First-principles data

Crystal  Space group  System  Theory  Remark  Result  observed
TaAl5  P6322  -  DFT (r2SCAN)  -  hyperbolic bandwidth 0.00 eV; chroma in the L*a*b* color space 2; lightness in CIE L*a*b* colour space 80; a* -1; CIELAB yellow-blue coordinate b* -2; lowest principal plasma energy 3.73 eV  -
BaZn2O3  #71  -  the Bethe-Salpeter equation for an X-ray absorption spectrum (on r2SCAN's bands)  at one of O's 2 sites  BSE absorption cross-section at the first O K-edge peak 1.87 Mb  -
Gd3YO6  #148  -  Boltzmann equation in r2SCAN  without scattering by spins  lattice thermal conductivity anisotropy ratio κ_max/κ_min at 300 K (BTE, r2SCAN) 1.10; minimum over directions of the lattice thermal conductivity κ_l at 300 K from r2SCAN Boltzmann transport 9.52 W/mK; isotropic average of the lattice thermal conductivity tensor at 300 K (Boltzmann transport, r2SCAN meta-GGA) 10.13 W/mK; average lattice thermal conductivity at 300 K for a grain size of 20 nm (r2SCAN) 2.77 W/mK  -
HfNbPt6  #194  -  DFT (r2SCAN)  -  enthalpy of formation -0.91 eV per atom  -
Y3Ti4O12  #229  -  DFT (r2SCAN)  -  density ρ 4.78 g/cc; energy above the convex hull of competing phases 199 meV atom⁻¹; cohesive energy 6.83 eV per atom; DOS at E_F 0.22 per eV per atom  -
Ag3ZnIn  #2  -  DFT (r2SCAN)  -  electrical resistivity due to phonon scattering at 300 K in the direction of highest conductivity, calculated with r²SCAN 7.64 μΩ cm  -
AgMg2AlTe4  I-42m  -  HSEsol  -  cell volume per atom 31.4 Å³ per atom  -
Tm2SnTe  #141  -  r2SCAN+rVV10  without scattering by electrons; metallic, and in good metals electrons carry most of the heat; the lattice part leaves out scattering by electrons, so may be too high  r2SCAN-BTE κ_l ∥ a at 300 K 17.73 W/mK; component of the lattice thermal conductivity tensor along b at 300 K (DFT-r2SCAN, BTE) 17.73 W/mK; c-axis κ_lat at 300 K from first-principles Boltzmann transport (r²SCAN) 11.24 W/mK; direction-averaged phonon thermal conductivity of the isotopically pure crystal at 300 K from the Boltzmann transport equation with r2SCAN 15.78 W/mK; largest principal value of the r2SCAN BTE lattice thermal conductivity tensor at 300 K 17.73 W/mK  -
Zn2SiO4-III  -  -  r2SCAN+rVV10  -  density ρ 4.33 g/cc; energy above the convex hull of competing phases 14 meV atom⁻¹; cohesive energy 5.07 eV per atom  Zn2SiO4 (willemite, R-3): density 4 g/cm³ (specific gravity)
Na7Cd5  #12  -  r2SCAN+rVV10  -  enthalpy of formation -0.04 eV per atom  -
MnSn  #191  -  DFT (r2SCAN)  -  K_0 63 GPa  -
Cu2InAlSe3S  P1  -  DFT (r2SCAN)  -  shear modulus G 28 GPa; Young's modulus (Y) 74 GPa  -
AcAgSe2  #14  (110)-oriented surface  DFT (r2SCAN)  -  surface energy σ 0.57 J/m²  -
Pd3C  #167  -  DFT (r2SCAN)  -  K_0 175 GPa  -
β-FeMoO4  -  -  r2SCAN+U  -  largest local moment 3.46 μB; net magnetization 0.00 T; lowest energy among non-FM spin configurations, referenced to FM -1 meV per magnetic atom  -
Sr2SiS4  #11  -  DFT (r2SCAN)  -  high-frequency dielectric constant ε_∞ (r2SCAN) 4.43  -